DFT results

SCAN+rVV10 run on MgHg2S3 (space group Cc) finished: E_form = -0.69 eV per atom
PET-MAD-S 1.6 (machine-learned potential) run on ZnCd2SSe2 (space group Cmc21, #36) finished: E_form = -0.83 eV per atom